Calculated properties

PET-MAD-S 1.6 (machine-learned potential) gives Y2In2S [R-3m] (-1% biaxial strain in the (0001) plane) a wavenumber of the lowest-lying optical phonon at the Brillouin zone centre (negative if imaginary) of 41.88 cm⁻¹.
rVV10 predicts that C2N2 [Pbca] (at 2 GPa) has a wavenumber of the lowest-lying optical phonon at the Brillouin zone centre (negative if imaginary) of 61.93 cm⁻¹.
PBEsol predicts that LaAg2Al2 [I4/mmm] has a wavenumber of the lowest-lying optical phonon at the Brillouin zone centre (negative if imaginary) of 58.58 cm⁻¹, a phonon-limited basal-plane resistivity at room temperature of 23.55 micro-ohm cm, a phonon-limited electrical resistivity ρ_c at room temperature of 17.66 micro-ohm cm, an electron-phonon coupling constant λ of 0.455 and an average distance an electron travels between collisions at room temperature of 6.218 nm.
PBEsol gives Be2CuInTe4 [I-42m] (on the lattice of Be2CuGaTe4) a wavenumber of the lowest-lying optical phonon at the Brillouin zone centre (negative if imaginary) of 61.89 cm⁻¹.